{"compound": "Zn4CuNiSe8", "space_group": "F-43m", "method": "r2SCAN", "remark": "doubtful", "ΔH_mix relative to Zn₅NiSe₈ (F-43m) and Cu₅NiSe₈ (F-43m) [meV atom⁻¹]": 21.42}